Compound  Space group  System  Functional  Average volume per atom [A^3/atom]
AlB2GaN4  #160  +1% biaxial strain in the (0001) plane  PET-OMAD-S (machine-learned potential)  8.5
AgCu2Pd3  #164  -  HSE06  14.5